DFT results

amorphous InGaZnO4 quenched at 270 K/ps, O atom (bonded to 1 In, 1 Ga and 1 Zn; 2.71 Å from the defect) at interstitial H (charge +1; as a hydroxyl; nearest metals Zn at 2.4 Å, Zn at 2.5 Å, Ga at 2.6 Å, In at 2.8 Å and Zn at 2.8 Å)
functional: HSE06 on r2SCAN geometries
remark: such values missed their lab check; a learned potential made the glass; includes a lasting rearrangement of the glass
electric quadrupole coupling constant C_Q of the O-17 nucleus: 4.77 MHz